Computed values

compound; space group; case; theory; calculated largest gap near E_F [eV]; calculated energy separation between the highest filled and lowest empty states [eV]
CaMgZn4As4; No. 2; -; HSE03; 0.611; 0.611
BaPbSSe; No. 160; neutral selenium vacancy, 28-atom host supercell; HSE06@PBE; 1.543; 1.543